{"formula": "pristine Rh(111)", "case": "surface Rh atom (bonded to 9 Rh, and to Ga of the adsorbate; level with the adsorbate-free surface's top heavy atom; one of 2 alike) beside reacted GaEt3 (split into C2H5Ga (on Rh) and 2 × C2H5 (on Rh)), θ = 1.01 nm⁻²", "xc": "RPBE ΔSCF on r2SCAN+rVV10 geometries", "remark": "its lab check passed, but had no case like this; other products may be lower", "Rh 3d5/2 XPS peak position on a Fermi-referenced binding-energy scale calibrated with one measured line [eV]": 306.86, "rhodium 3d5/2 core-electron binding energy shift (ΔCEBE) from the same level in the substrate [eV]": -0.36}